We ran r²SCAN on Co substituting for Si at the coincidence interface of B20 CoSi(001) with Ti(0001) (substituting on the most open Si site, one antisite atom per 1.15 nm², matched at 6:15 surface cells, rotated by 0°, Ti strained by 3.4% and -0.5%) (remark: not checked against measurements; an idealized interface, with no sites tried inside the Ti; the partner has distorted; a lower structure may exist; the host has moments that may be an artifact; the interface was relaxed in a higher electronic state) and found that its segregation energy from a substitutional site in bulk CoSi (negative if bound) is -0.68 eV.
We ran rev-vdW-DF2 on the bond scission of adsorbed BHN(CH$_3$)$_2$ that gives BN(CH$_3$)$_2$* and H* on molybdenum (321) (remark: this method missed its lab check) and found that its activation barrier from the adsorbed reactant is 0.15 eV.
We ran RPBE//rev-vdW-DF2 on the (10-13) surface plane of hexagonal VSi$_2$ (vanadium silicide) in P6$_2$22, No. 180 (outer planes as cut: V/Si2/Si/V2 at depths of 0.0/0.3/0.6/0.9 Å) (remark: not checked against measurements) and found that its work function is 4.28 eV. As measured, VSi2 (P6222) has a work function of 3.2 eV (298 K).
We ran TASK on r2SCAN geometries on the three-layer (111) twin lamella in cubic AsB in F-43m, No. 216 (both faces together, repeated every 50 Å) (remark: not checked against measurements; a shift away from the gap comes only from the repetition) and found that its theoretical band gap narrowing is -0.008 eV, its valence band edge relative to the perfect crystal's is 0.036 eV and its conduction band edge relative to the perfect crystal's is 0.044 eV.
When rock-salt SnAs in Fm-3m is calculated with RPBE (remark: not checked against measurements), the Fermi surface area summed over both spins is 31.1 Å⁻², the mean Fermi velocity is 14.2 ×10⁵ m/s and the density of states at the Fermi level is 0.344 states/(eV atom).
When substitutional oxygen on the carbon site in 4H-CSi (in its lowest form at each charge) is calculated with DD-r2SCAN (remark: not checked against measurements), the lowest principal value of the elastic dipole (positive if it expands the crystal) (charge +2, Fermi level at the valence band top) is -8.5 eV, the middle principal value of the elastic dipole (positive if it expands the crystal) (charge +2, Fermi level at the valence band top) is 0.8 eV and the highest principal value of the elastic dipole (positive if it expands the crystal) (charge +2, Fermi level at the valence band top) is 0.8 eV.
We ran ωB97M-V//r2SCAN+rVV10 with a CCSD(T) cluster correction on the etch step (*O)2Si(OH)2 + HF(g) → (*O)SiF(OH)2 + *OH (HF breaking the Si-O back bond, with a neighbouring group of the surface as the proton's relay) on OH-covered amorphous SiO$_2$ (4.1 nm⁻²) (at a site where one Si atom starts bonded to O at 1.60, O at 1.63, O at 1.64, O at 1.64 Å, 1.45 nm² cell) (remark: r2SCAN+rVV10 missed its lab check on barriers; one patch of a glass that a learned potential made; one site of one small amorphous model; the surface is metastable, as it has a lower form) and found that its activation barrier (from the adsorbed state) is 2.19 eV, its transition-state energy (relative to the separated reactants) is 1.59 eV and its reverse barrier is 2.11 eV.
When AlCl3 adsorbed on Al-terminated θ-CuAl2(001) precovered with 15.7 Al per nm² (1.46 nm² cell) is calculated with rev-vdW-DF2 (remark: this method missed its lab check on clean surfaces), the adsorption energy (negative if bound) is -1.65 eV and the change in adsorption energy from the clean surface (positive if weaker) is 0.18 eV.
When one CO molecule in low-k organosilicate glass (SiCOH) with a 1:1 CH3:Si ratio (Si$_{22}$C$_{22}$O$_{33}$H$_{66}$ supercell) (at one cell's bottleneck, centred 1.76 Å from the nearest atom of the undisturbed glass, closest contact O to H 2.34 Å, at the transition state) is calculated with r2SCAN+rVV10 (remark: the glass is a bond-switching model), the Bader charge of the molecule is -0.02 e, the bond length in the molecule is 1.139 Å, the largest displacement of an atom of the glass is 1.24 Å and the strain energy of the glass is 0.23 eV.
When H$_2$_ads + Cl_ads -> HCl_ads + H_ads on CoSi$_2$(110) (mixed Co/Si-terminated) is calculated with rev-vdW-DF2 (remark: this method missed its lab check), the activation barrier from the separately adsorbed reactants is 1.17 eV.
When the reaction Zn* + 2 F* + 2 Hacac(g) → Zn(acac)2(g) + 2 HF(g) at the added Zn atom (originally bonded to 5 F) on ZnF2(110) with one added ZnF2 unit (1.65 nm² cell) is calculated with HSE06-D3(BJ)//r2SCAN+rVV10 (remark: r2SCAN+rVV10 missed its lab check on which materials etch), the overall reaction energy per atom removed is 1.06 eV.
We ran LAK on r2SCAN geometries on an In atom (bonded to 6 O; 3.72 Å from the defect) at an O vacancy (charge +2; the missing O was bonded to 3 In and 1 Zn; nearest metals Zn at 2.1 Å, In at 2.4 Å, In at 2.7 Å, In at 2.8 Å and Ga at 3.2 Å) in amorphous In-Ga-Zn oxide (In:Ga:Zn = 4:1:1) (remark: such values missed their lab check, which had only other elements; a learned potential made the glass; includes a lasting rearrangement of the glass) and found that its quadrupole coupling C_Q of ¹¹⁵In is 190 MHz.